Simulation summary

RPBE run on diffusion of the pair of substitutional Cu and a vacancy on Si sites along the (112)[1-10] symmetric tilt grain boundary in C11b MoSi2 (remark: not checked against measurements) finished: segregation energy from the same defect in bulk MoSi2 (negative if bound) = -1.89 eV